Q: What does LAK give for substitutional Bi on the Hf site (Bi_Hf) (4-fold site) in trihafnium tetranitride (Hf3N4) [#141] (substituted fraction x = 1/12) (remark: doubtful: it includes the strain energy of another functional's geometry)?
A: The substitutional energy is 6.74 eV.